* AuInSb (F-43m), Si substituting for Sb, 1 in 8: r2SCAN+D3(BJ) (remark: doubtful) near-Fermi-level density of states (DOS, window half-width ≈ 0.4 eV) 0.464 states/eV per atom
* Sc<sub>3</sub>RhIn<sub>3</sub>Sn<sub>2</sub> (No. 157): r2SCAN near-Fermi-level density of states (DOS, window half-width ≈ 0.4 eV) 0.437 states/eV per atom
* Ta<sub>4</sub>W<sub>3</sub> (No. 166), Sc at the Ta position (Sc<sub>Ta</sub>) (next to 5 Ta and 3 W), 1 in 16: r2SCAN near-Fermi-level density of states (DOS, window half-width ≈ 0.4 eV) 0.811 states/eV per atom
* Hf<sub>6</sub>ZrC<sub>3</sub>N<sub>4</sub> (No. 12), neutral N vacancy (V<sub>N</sub>) (next to 3 Hf and 3 Zr), 42-atom cell: optB88-vdW near-Fermi-level density of states (DOS, window half-width ≈ 0.4 eV) 0.230 states/eV per atom
* TiAgCu<sub>4</sub> (No. 216): r2SCAN near-Fermi-level density of states (DOS, window half-width ≈ 0.4 eV) 0.577 states/eV per atom
* Mg4La2PdAu (Amm2), Pt substituting for Au, 1 in 4: PBEsol near-Fermi-level density of states (DOS, window half-width ≈ 0.4 eV) 0.602 states/eV per atom
* D019 Ti3In (P63/mmc), Cu substituting for In, 25% Cu: LDA near-Fermi-level density of states (DOS, window half-width ≈ 0.4 eV) 1.416 states/eV per atom
* Ta7Cr (R-3m), neutral B interstitial, 32-atom cell: v2-sregTM near-Fermi-level density of states (DOS, window half-width ≈ 0.4 eV) 1.125 states/eV per atom
* Mo5Ge3C (P63/mcm): r2SCAN+SOC near-Fermi-level density of states (DOS, window half-width ≈ 0.4 eV) 0.695 states/eV per atom
* Mg2LaInSi (I4mm), Zn substituting for Mg, 1 in 10: vdW-DF-cx near-Fermi-level density of states (DOS, window half-width ≈ 0.4 eV) 0.475 states/eV per atom
* Y<sub>6</sub>InTe<sub>5</sub> (No. 12): r2SCAN near-Fermi-level density of states (DOS, window half-width ≈ 0.4 eV) 0.412 states/eV per atom
* B2 VRu (Pm-3m), As substituting for V, 1 in 16: PBEsol near-Fermi-level density of states (DOS, window half-width ≈ 0.4 eV) 1.381 states/eV per atom, spin polarisation near the Fermi level 6.45 %, net magnetic moment of the simulation cell (spin only) 2.371 Bohr magnetons, highest spin moment of any atom 0.691 Bohr magnetons
* Sc<sub>5</sub>Te<sub>4</sub> (No. 87), neutral He at an interstitial site (He<sub>i</sub>), 27-atom cell: r2SCAN near-Fermi-level density of states (DOS, window half-width ≈ 0.4 eV) 0.985 states/eV per atom
* Ca<sub>2</sub>Ni<sub>3</sub>P<sub>4</sub> (No. 115), neutral Ni vacancy (V<sub>Ni</sub>) (site 2 of 3), 36-atom cell: PBEsol near-Fermi-level density of states (DOS, window half-width ≈ 0.4 eV) 0.481 states/eV per atom
* Cu<sub>2</sub>HgGeSe<sub>2</sub>Te<sub>2</sub> (No. 42), neutral Ge vacancy (V<sub>Ge</sub>), 32-atom cell: r2SCAN near-Fermi-level density of states (DOS, window half-width ≈ 0.4 eV) 0.462 states/eV per atom
* Co<sub>2</sub>AuSn (No. 47), Fe at the Co position (Fe<sub>Co</sub>) (site 1 of 2), under +1% of biaxial strain in the (100) plane ({110} on the underlying tetragonal axes), 1 in 16: r2SCAN (remark: doubtful: the cells may differ in a second way, such as a distortion that only some of them made, so their differences needn't come from the stated change) near-Fermi-level density of states (DOS, window half-width ≈ 0.4 eV) 0.596 states/eV per atom, spin polarisation near the Fermi level -45.31 %, net magnetic moment of the simulation cell (spin only) 26.66 Bohr magnetons, highest spin moment of any atom 3.075 Bohr magnetons